Calculated properties

HSE06 hybrid DFT run on CNTaV (P63mc) finished: computed bandgap energy = 0.0 eV
PET-OMat-S (machine-learned potential) run on MnZn4 (Im-3m) (remark: not the ground state) finished: Debye temperature ΘD from the average sound velocity = 244.4 K